## Cu(0.15% Zr) with Σ5(310) grain boundaries and 100 nm grain size
PBE segregation energy in McLean's isotherm results
in-grain solute concentration cg: 0.035 at%